First-principles data

Calculations on gaseous FeI(CO) (name: carbonyliodoiron) with ωB97M-V//ωB97X-D3(BJ) (remark: spin-contaminated) yield a ΔE for anion relaxation from the neutral equilibrium structure of -0.21 eV.